DFT results

Crystal	Space group	Method	Remark	Magnetization M [Bohr magnetons per atom]	observed
PdRu2O4	P2/m	r2SCAN	-	0.02	-
MgTiNb2	P21/m	r2SCAN	the magnetic order is undecided	0.03	-
ScF3	P2221	r2SCAN	-	0.00	-
Au5Ge2As3	Pnma	r2SCAN+rVV10	-	0.00	-
MgFeInO4	R3m	r2SCAN+U	-	0.00	-
YNb3C3	P1	r2SCAN	-	0.00	-
CuScO	R3	r2SCAN	-	0.00	-
Al2SnO5	Cmcm	r2SCAN+rVV10	-	0.00	-
FeSiP3O11	R-3c	r2SCAN+U	-	0.00	-
HfMn2C2	P63/mmc	r2SCAN	-	0.87	-
BaIr2O5	P4/mmm	r2SCAN	-	0.00	-
Fe5Si3	P4/mmm	r2SCAN	-	0.00	Fe5Si3 (D8_8 (Mn5Si3 type), P63/mcm): saturation moment per atom 0.606 μB (0 K)
KNbTe2	R-3m	r2SCAN	the magnetic order is undecided	0.00	-
TiW3Mn4	Im-3m	r2SCAN	-	0.00	-
Sr2Zn2SiN4	P-1	r2SCAN	-	0.00	-
Ag2MgO2	P41212	r2SCAN+rVV10	-	0.00	-
CuMg3O4	Cmmm	r2SCAN+U	-	0.00	-
SrFe2O5	Pm	r2SCAN+U	the magnetic order is undecided	0.06	-
NiScRhO5	P21/c	r2SCAN+U	-	0.08	-
TiTaO3	Pmn21	r2SCAN+U	-	0.00	-
LiNiO2	I41/amd	r2SCAN+U	-	0.00	-
CsInZr6F26	P3m1	r2SCAN+rVV10	-	0.00	-
Fe4SnSe3S2	Cmcm	r2SCAN+rVV10	-	0.00	-
Ba4CaGd3Y4O15	Pm	r2SCAN	the magnetic order is undecided	0.30	-
Zn3TeO6	C2/c	r2SCAN	-	0.00	-
Bi2Cu2Se5	R-3m	r2SCAN+rVV10	-	0.00	-
CrAuAl2	R3m	r2SCAN	-	0.01	-
Li3In2Se4F	Cm	r2SCAN	-	0.00	-
Cu2SiO5	P4/nmm	r2SCAN	-	0.00	-
Y2MnCo2Si5	C2/c	r2SCAN	-	0.18	-
SrAu5Al2As	P1	r2SCAN	-	0.00	-
Sr4TaP	P4/nmm	r2SCAN	-	0.00	-